| Compound | Symmetry | System | Functional | Remark | top zone-centre optical mode [cm^-1] |
|---|---|---|---|---|---|
| Ag4Nb | #87 | -1% biaxial strain in the (001) plane | r2SCAN | without LO-TO splitting | 184 |